Simulation summary

Formula & Space group & Theory & Result \\
\hline
Fe5O7 & Cm & r2SCAN+U & effective mass of holes in the b direction 2.8 m0; a-axis hole mass m$_h$,a 40 m0 \\
PtZnAl4 & I41/amd & r2SCAN & N(E$_F$) with SOC 0.29 per eV per atom; E$_{coh}$ (SOC) 4.02 eV/atom \\
SbP$_5$ & Cm, No. 8 & r2SCAN+rVV10 shifted to the HSE06 gap & calculated absorption edge offset above E$_g$ 0.32 eV; direct optical absorption onset E$_{onset}$ at 10 μm⁻¹ 1.67 eV; direct absorption coefficient at 589 nm 17 per μm; photovoltaic efficiency limit of a 0.5 μm film from direct optical transitions 23.4 % \\
SrAgSeF & P4/nmm, No. 129 & HSE06 & calculated band gap E$_g$ 2.06 eV \\
BaMg$_4$Au$_2$ intermetallic & P4$_2$/mnm, No. 136 & r2SCAN & number of electrons in occupied 5p states per Ba atom 6.0; DOS-weighted average of E − E$_F$ over occupied Ba 5p states -13.89 eV; number of electrons in occupied 5d states per Au atom 9.8; DOS-weighted average of E − E$_F$ over occupied Au 5d states -4.92 eV \\
Sr$_5$Ca$_2$ intermetallic & C2/m, No. 12 & r2SCAN & volume scaling exponent of the magnetic moment 2.55; bulk modulus 13.3 GPa \\
Cu$_2$PSe$_4$ & I$\bar{4}$2m, No. 121 & r2SCAN & E$_f$ -0.18 eV/atom \\
Li2FeO3 & C2/m & r2SCAN+U & magnetic moment 0.00 Bohr magnetons per atom \\